Simulation summary

| crystal | space group | case | method | remark | result |
|---|---|---|---|---|---|
| rhombohedral Sb₂Se₃ | - | electrons | r2SCAN + SOC | The undoped crystal's own electrons and holes change the coefficient by 10 μV/K or more up to 10¹⁸ per cm³ at 300 K, up to 10¹⁹ at 600 K and up to 10¹⁹ at 900 K, and the second set's often at heavier doping and lower temperature too. Those values, of which some even have their sign reversed, hang on the gap, and on giving electrons and holes the same relaxation time. r2SCAN usually makes a gap too narrow. HSE06 gives these bands a gap of 0.19 eV | maximum PF/τ at 600 K 19 ×10¹⁰ W/(m K² s); maximum PF/τ at 900 K 47 ×10¹⁰ W/(m K² s) |
| NaBS₂O₈ | P2/c, monoclinic | T = 300 K | r²SCAN | - | median τ_ph (heat carriers, highest-κ direction) 1.1 ps |
| La₈As₃P₄ | C2/m, monoclinic | - | r2SCAN+rVV10 | - | spin polarization of the current -12 % |
| double perovskite NaPr₂IrO₆ | - | - | r²SCAN | - | 1D u_rms(Na) at 0 K 0.055 Å; 1D u_rms(Pr) at 0 K 0.034 Å; 1D u_rms(Ir) at 0 K 0.026 Å; 1D u_rms(O) at 0 K 0.057 Å |
| Y3SbO7 | Cmcm | - | r²SCAN | - | hole polaron effective mass 5.7 m₀ |
| BaHf4(PO4)6 | R-3 | at 300 K | r²SCAN | - | intragranular κ_lat along the a axis (grain size 100 nm) 1.1 W m-1 K-1; lattice thermal conductivity along the b axis within a single 100 nm grain 1.1 W m-1 K-1 |
| BaSc₃(BO₃)₄ | R32, rhombohedral | - | r²SCAN | - | net magnetic moment μ 0.00 μ_B/atom |
| Tl₂OsBr₂Cl₄ | C2/m, monoclinic | 189Os Mössbauer spectrum | r2SCAN+rVV10 | - | nuclear quadrupole coupling constant of osmium 20.46 mm/s; zz component of the Os electric-field-gradient tensor in its principal axis system 28.7 ×10²¹ V/m²; η of the EFG at Os 0.25 |
| Y₃Ir₂Si₄ | C2/m, monoclinic | 193Ir Mössbauer spectrum | r²SCAN | - | QS(Ir) 2.70 mm/s; zz component of the Ir electric-field-gradient tensor in its principal axis system 16.4 ×10²¹ V/m²; η of the EFG at Ir 0.65 |
| FeRhF₆ | P-31c, trigonal | - | r2SCAN + SOC | - | magnetocrystalline anisotropy energy per unit volume 0.12 MJ/m³; magnetic anisotropy ΔE 0.073 meV per magnetic atom; μ₀H_K 0.51 T; dimensionless magnetic hardness (κ) 0.64; theoretical limit of the magnetic energy product (BH)_max 75 kJ/m³ |
| Ni₂Pt₃Ag | P4/mmm, tetragonal | - | r2SCAN + SOC | - | Ni orbital magnetic moment (spin quantization axis along c) 0.047 μB; orbital moment per Ni atom (M ∥ a) 0.004 μB |
| Sr₂CaPN | P4/mmm, tetragonal | holes | HSE06 + SOC | - | thermoelectric power (TEP) at 900 K with doping of 1e+18 per cubic centimetre 612 μV/K; thermoelectric power (TEP) at 900 K with doping of 1e+19 per cubic centimetre 421 μV/K; thermoelectric power (TEP) at 900 K with doping of 1e+20 per cubic centimetre 235 μV/K; thermoelectric power (TEP) at 900 K with doping of 1e+21 per cubic centimetre 97 μV/K |
| Sr₂Au₆Ge₃ | P-62m, hexagonal | - | r²SCAN | - | elastic anisotropy index Aᵁ 5.1 |
| Ba₅Os₂O₉Br₂ | P6₃/mmc, hexagonal | - | r²SCAN | - | zz component of the Os electric-field-gradient tensor in its principal axis system 3.83 ×10²¹ V/m²; η of the EFG at Os 0.05; modulus of the osmium nuclear quadrupole coupling e²Qq/h 79.6 MHz; highest-frequency Os NQR line 39.8 MHz; zz component of the Br electric-field-gradient tensor in its principal axis system -0.027 ×10²¹ V/m²; η of the EFG at Br 0.34 |
| La₄AuSn₈ | Pmm2, orthorhombic | - | r²SCAN | - | zz component of the Au electric-field-gradient tensor in its principal axis system 2.30 ×10²¹ V/m²; η of the EFG at Au 0.03; modulus of the gold nuclear quadrupole coupling e²Qq/h 30.4 MHz; highest-frequency Au NQR line 15.2 MHz |
| Pb₃GeO₅ | P2₁, monoclinic | point defect Al_Ge, defect formation energy minimized over growth conditions | r2SCAN with HSE06 band edges | further charges may be stable | formation energy at the VBM for charge state 0 1.41 eV; formation energy at the VBM for charge state -1 2.05 eV |